Computed values

| crystal | space group | system | functional | remark | result |
|---|---|---|---|---|---|
| Mg<sub>2</sub>FePtO<sub>6</sub> | R3, #146 | - | r2SCAN+U | - | Mg RMS displacement per axis at 298 K 0.073 Å; Fe RMS displacement per axis at 298 K 0.066 Å; Pt RMS displacement per axis at 298 K 0.051 Å; O RMS displacement per axis at 298 K 0.073 Å |
| K<sub>2</sub>CeBiTe<sub>4</sub> | P2/m, #10 | - | r2SCAN+rVV10 | - | minimum Bi–Te interatomic distance 3.17 Å; minimum Ce–Te interatomic distance 3.20 Å; minimum K–Te interatomic distance 3.49 Å |
| CoNi<sub>2</sub>Pt | P4/mmm, #123 | - | r2SCAN | - | Pt-site V<sub>zz</sub> -1.61 ×10²¹ V/m²; η<sub>Q</sub>(Pt) 0.00 |
| Ag<sub>4</sub>AuSb | Pm, #6 | 197Au Mössbauer resonance | r2SCAN | - | Mössbauer quadrupole splitting of gold -0.07 mm/s |
| Cs3AuS2 | R-3c | 197Au Mössbauer spectrum | r2SCAN+rVV10 | - | Mössbauer quadrupole splitting of gold -6.45 mm/s; Au-site V<sub>zz</sub> -60.8 ×10²¹ V/m²; η<sub>Q</sub>(Au) 0.00 |
| Bi<sub>2</sub>S<sub>3</sub> (100) (Pnma)/Sb<sub>2</sub>S<sub>3</sub> (100) (Pnma) | - | - | r2SCAN+rVV10 with HSE06 band edges | - | CBO (Bi<sub>2</sub>S<sub>3</sub> − Sb<sub>2</sub>S<sub>3</sub>) -0.60 eV |
| In2CrSnBr6 | P-1 | - | r2SCAN+U+rVV10 | - | m*<sub>DOS</sub> (electrons) 1.9 m₀; effective density of states for electrons at T = 300 K 6.4e+19 cm^-3; energy offset of the next same-spin conduction band 0.25 eV; E<sub>CBM</sub>(opposite spin) − E<sub>CBM</sub> 1.00 eV; hole effective mass 5.9 m₀; m<sub>h</sub>* (DOS) 4.2 m₀ |
| Sc2IrGa | P4/mmm | - | r2SCAN | - | magnitude of C<sub>Q</sub>(Ir) 102 MHz; highest pure quadrupole resonance frequency of iridium 51.1 MHz |
| La<sub>2</sub>ZnTiO<sub>6</sub> (lanthanum zinc titanate) | P2<sub>1</sub>/c, #14 | Ti-site Nb | r2SCAN with HSE06 band edges | further charges may be stable | trap level E<sub>t</sub> − E<sub>v</sub> (+1/0) 4.04 eV; donor ionization energy (+1/0) 0.65 eV |
| Si<sub>42.86</sub>N<sub>57.14</sub> glass | - | vacant N site, arithmetic mean over sites | HSE06 | this method missed its lab check in oxides; a learned potential made the glass; only 3 of 12 sites gave a value | vertical CTL (+2 → +3) vs. VBM -0.79 eV; +2 → +3 charge transition level below the conduction band bottom, atoms fixed in the relaxed structure of charge state +2 4.95 eV |
| polar orthorhombic hafnium dioxide | Pca2<sub>1</sub>, #29 | Hf-site Ce, growth conditions giving the lowest defect formation energy | r2SCAN with HSE06 band edges | further charges may be stable | ΔH<sub>f</sub> (E<sub>F</sub> = E<sub>VBM</sub> + E<sub>g</sub>/2) 0.75 eV |
| K2Li2PuSe4 | C2/m | - | r2SCAN+rVV10 | - | net spin moment 0.00 μ_B/atom |
| AuSnTe<sub>4</sub> | P2/m, #10 | - | r2SCAN+rVV10 | - | Au-site V<sub>zz</sub> 21.2 ×10²¹ V/m²; η<sub>Q</sub>(Au) 0.49; magnitude of C<sub>Q</sub>(Au) 281 MHz; highest pure quadrupole resonance frequency of gold 146 MHz |
| wurtzite InN | P63mc | interstitial N | HSE06 | further charges may be stable | trap level E<sub>t</sub> − E<sub>v</sub> (+3/+2) 0.05 eV; trap depth E<sub>c</sub> − E<sub>t</sub> (+3/+2) 0.62 eV; trap level E<sub>t</sub> − E<sub>v</sub> (+2/+1) 0.55 eV; trap depth E<sub>c</sub> − E<sub>t</sub> (+2/+1) 0.12 eV |
| Mn (elemental manganese) | Cmcm, #63 | - | r2SCAN with spin–orbit coupling | - | local orbital moment on Mn for spin quantisation along the a axis 0.005 μB; orbital moment of Mn for c-axis magnetisation 0.007 μB |
| Sr<sub>3</sub>Pd<sub>4</sub>Si<sub>4</sub> | Immm, #71 | - | r2SCAN | - | fraction of daylight transmitted by a 10-nm-thick film 42 % |